crystal, symmetry, system, method, remark, calculated E_g^dir [eV]
TlGaO₂(010) slab, Ima2, slab thickness = 8.0 Å, HISS, -, 3.105
NaAlH₄(101) slab, I4₁/a, slab thickness = 9.0 Å, GW (G₀W₀@PBEsol), doubtful, 7.302
YScIn₂N₄(110) slab, P4mm, slab thickness = 11.7 Å, DFT-HSE06, -, 1.831
FrGaP(100) slab, Immm, slab thickness = 7.7 Å, DFT-HSE06, -, 0.581